DFT results

formula & space group & theory & remark & result \\
\hline
LuAlGa2O6 & Cm & PBE & - & mean electron effective mass 0.32 electron masses \\
In2Ga & Fmmm & PET-OMAD-S (machine-learned potential) & doubtful & formation energy 0.0 eV per atom \\